Q: What does r²SCAN+rVV10 give for one triplet O2 molecule in amorphous SiO2 of low density (at one cell's bottleneck, in a ring of 8 Si and 8 O atoms, centred 2.37 Å from the nearest atom of the undisturbed glass, closest contact O to O 2.59 Å, at the transition state) (remark: the glass is a bond-switching model; the search can miss sites where the gas takes an electron or reacts)?
A: The harmonic wavenumber of the guest with the glass held still (highest mode) is 1620 cm-1, the harmonic wavenumber of the guest with the glass held still (2nd highest mode) is 240 cm-1, the harmonic wavenumber of the guest with the glass held still (3rd highest mode) is 210 cm-1, the harmonic wavenumber of the guest with the glass held still (4th highest mode) is 130 cm-1 and the harmonic wavenumber of the guest with the glass held still (5th highest mode) is 100 cm-1.

Task: estimate the r²SCAN+rVV10 result for one CO2 molecule in amorphous organosilica (SiCOH) with a quarter of its siloxane linkages replaced by Si-CH2-Si (represented by Si32C16O48H32) (at one cell's bottleneck, in a ring of 8 Si, 2 C and 6 O atoms, centred 1.58 Å from the nearest atom of the undisturbed glass, closest contact O to H 2.32 Å, at the transition state) (remark: the glass is a bond-switching model).
Answer: harmonic wavenumber of the guest with the glass held still (7th highest mode) 110 cm-1 and harmonic wavenumber of the guest with the glass held still (8th highest mode) 100 cm-1

Q: What does r²SCAN+rVV10 give for one H2O molecule in OSG (SiCOH) with two methyl groups per three Si atoms (modeled as Si27C18O45H54) (solute at rest in its lowest-energy site in one amorphous cell, centred 2.63 Å from the nearest atom of the solute-free host, minimum solute–host separation r(H–O) = 2.05 Å) (remark: the glass is a bond-switching model)?
A: The harmonic wavenumber of the guest with the glass held still (7th highest mode) is 130 cm-1, the harmonic wavenumber of the guest with the glass held still (8th highest mode) is 100 cm-1 and the harmonic wavenumber of the guest with the glass held still (9th highest mode) is 60 cm-1.

Q: What does r²SCAN+rVV10 give for one H2O molecule in hydrogenated amorphous silicon carbonitride (SiCN:H) with 39% H (modelled as Si36N22C28H54) (at one cell's lowest site, centred 2.08 Å from the nearest atom of the undisturbed glass, closest contact H to H 1.69 Å, at rest) (remark: the glass is a bond-switching model; for the intact gas, which may also react with the glass)?
A: The harmonic wavenumber of the guest with the glass held still (7th highest mode) is 140 cm-1, the harmonic wavenumber of the guest with the glass held still (8th highest mode) is 120 cm-1 and the harmonic wavenumber of the guest with the glass held still (9th highest mode) is 70 cm-1.

Q: What does r²SCAN+rVV10 give for one NH3 molecule in amorphous SiOCN with 11% H (modelled as Si40O40N18C10H14) (at one cell's lowest site, centred 2.33 Å from the nearest atom of the undisturbed glass, closest contact N to Si 2.01 Å, at rest) (remark: the glass is a bond-switching model)?
A: The harmonic wavenumber of the guest with the glass held still (highest mode) is 3530 cm-1, the harmonic wavenumber of the guest with the glass held still (2nd highest mode) is 3490 cm-1, the harmonic wavenumber of the guest with the glass held still (3rd highest mode) is 3400 cm-1, the harmonic wavenumber of the guest with the glass held still (4th highest mode) is 1620 cm-1, the harmonic wavenumber of the guest with the glass held still (5th highest mode) is 1620 cm-1 and the harmonic wavenumber of the guest with the glass held still (6th highest mode) is 1320 cm-1.

Task: estimate the r²SCAN+rVV10 result for one NO molecule in amorphous hydrogenated carbon (a-C:H) containing 36 at.% hydrogen (C96H54 model) (bottleneck in one glass model, ring made of 21 carbon atoms, centred 1.29 Å from the nearest unperturbed host atom, closest guest–host contact O–H at 2.07 Å, transition-state structure) (remark: the glass is a bond-switching model; the search can miss sites where the gas takes an electron or reacts).
Answer: harmonic wavenumber of the guest with the glass held still (highest mode) 1800 cm-1, harmonic wavenumber of the guest with the glass held still (2nd highest mode) 320 cm-1, harmonic wavenumber of the guest with the glass held still (3rd highest mode) 230 cm-1, harmonic wavenumber of the guest with the glass held still (4th highest mode) 160 cm-1 and harmonic wavenumber of the guest with the glass held still (5th highest mode) 110 cm-1

Q: What does r²SCAN+rVV10 give for one H2 molecule in OSG (SiCOH) with one methyl group per Si atom (modeled as Si22C22O33H66) (saddle point at one cell's diffusion bottleneck, centred 1.28 Å from the closest atom of the pristine glass, with a shortest contact of 2.20 Å (H–H)) (remark: the glass is a bond-switching model)?
A: The harmonic wavenumber of the guest with the glass held still (highest mode) is 4390 cm-1, the harmonic wavenumber of the guest with the glass held still (2nd highest mode) is 400 cm-1, the harmonic wavenumber of the guest with the glass held still (3rd highest mode) is 350 cm-1, the harmonic wavenumber of the guest with the glass held still (4th highest mode) is 300 cm-1 and the harmonic wavenumber of the guest with the glass held still (5th highest mode) is 190 cm-1.

Q: What does r²SCAN+rVV10 give for one NO molecule in Si4O5N2 with an amorphous structure (solute at rest in its lowest-energy site in one amorphous cell, centred 2.69 Å from the nearest atom of the solute-free host, minimum solute–host separation r(N–O) = 2.72 Å) (remark: a learned potential made the glass; the search can miss sites where the gas takes an electron or reacts)?
A: The harmonic wavenumber of the guest with the glass held still (highest mode) is 1950 cm-1, the harmonic wavenumber of the guest with the glass held still (2nd highest mode) is 210 cm-1, the harmonic wavenumber of the guest with the glass held still (3rd highest mode) is 180 cm-1, the harmonic wavenumber of the guest with the glass held still (4th highest mode) is 160 cm-1, the harmonic wavenumber of the guest with the glass held still (5th highest mode) is 90 cm-1 and the harmonic wavenumber of the guest with the glass held still (6th highest mode) is 50 cm-1.

Q: What does r²SCAN+rVV10 give for one CH4 molecule in Si36O75H6 model of amorphous SiO2 with a 1:6 OH-to-Si ratio (solute at rest in its lowest-energy site in one amorphous cell, centred 3.13 Å from the nearest atom of the solute-free host, minimum solute–host separation r(H–O) = 2.43 Å) (remark: the glass is a bond-switching model)?
A: The harmonic wavenumber of the guest with the glass held still (13th highest mode) is 170 cm-1, the harmonic wavenumber of the guest with the glass held still (14th highest mode) is 150 cm-1 and the harmonic wavenumber of the guest with the glass held still (15th highest mode) is 80 cm-1.

Q: What does r²SCAN+rVV10 give for one CO2 molecule in hydrogenated amorphous silicon carbonitride (SiCN:H) with 21% H (modelled as Si46N32C26H28) (at one cell's bottleneck, centred 1.41 Å from the nearest atom of the undisturbed glass, closest contact C to H 1.91 Å, at the transition state) (remark: the glass is a bond-switching model; for the intact gas, which may also react with the glass; the gas reacts beyond the saddle)?
A: The harmonic wavenumber of the guest with the glass held still (7th highest mode) is 210 cm-1 and the harmonic wavenumber of the guest with the glass held still (8th highest mode) is 150 cm-1.